We ran PBEsol on W diffusion along the (10-13)[1-210] symmetric tilt grain boundary in hcp Ru (remark: the same calculation in r2SCAN missed its lab check) and found that its ΔE for moving the solute from its most stable bulk Ru site to the segregation site (negative = downhill) is -0.31 eV.